Compound, Symmetry, Case, Method, Ir Mössbauer isomer shift with respect to iridium metal [mm/s]
Ca2IrB10, "Pbam, #55", 193Ir Mössbauer parameters, r²SCAN, 0.97
Nb12IrPt3, "Pmmm, #47", 193Ir Mössbauer parameters, r²SCAN, 1.69
Rh3IrIn4, "P4/mmm, #123", 193Ir Mössbauer parameters, r²SCAN, -1.50
Y2IrGe, P21/m, 193Ir Mössbauer spectrum, r²SCAN, 1.75
CaIrPt, "Imma, #74", 193Ir Mössbauer parameters, r²SCAN, 0.96
YIr4Ge6, I-42m, 193Ir Mössbauer spectrum, r²SCAN, -0.22
Ir2In3, "Immm, #71", 193Ir Mössbauer parameters, r²SCAN, -0.28
CaIrZn2, "Cmcm, #63", 193Ir Mössbauer parameters, r²SCAN, 0.91
IrAu3Zn6, "P21/m, #11", 193Ir Mössbauer parameters, r²SCAN, -0.74
Ca2RuIrO6, C2/m, 193Ir Mössbauer spectrum, r²SCAN, -0.75
TlIr(SO4)2, "P-3, #147", 193Ir Mössbauer parameters, r²SCAN, -2.84
Ca2GaIrO6, "P21/c, #14", 193Ir Mössbauer parameters, r²SCAN, -0.24
MoRh2Ir, "Amm2, #38", 193Ir Mössbauer parameters, r²SCAN, 0.90
Hf2IrB2, "P4/mbm, #127", 193Ir Mössbauer parameters, r²SCAN, 0.92
Sc3IrO7, "C2221, #20", 193Ir Mössbauer parameters, r²SCAN, 0.32
IrPt6Zn, "C2/m, #12", 193Ir Mössbauer parameters, r²SCAN, -0.75
La2Ir2AsPO2, "P4mm, #99", 193Ir Mössbauer parameters, r²SCAN, -0.67
NiIrTeO6, "P-31c, #163", 193Ir Mössbauer parameters, r²SCAN, -0.90
TaRuIrGa, "I-4m2, #119", 193Ir Mössbauer parameters, r²SCAN, 0.30
TaNi2Ir, "Cmcm, #63", 193Ir Mössbauer parameters, r²SCAN, 1.18
MgRhIr2, "Imm2, #44", 193Ir Mössbauer parameters, r²SCAN, 0.39
RuIrSb6, "C2/m, #12", 193Ir Mössbauer parameters, r2SCAN+rVV10, -0.41
CaIr2Zn3, "P6/mmm, #191", 193Ir Mössbauer parameters, r²SCAN, -0.05
La8IrAl2, C2/m, 193Ir Mössbauer spectrum, r²SCAN, 2.55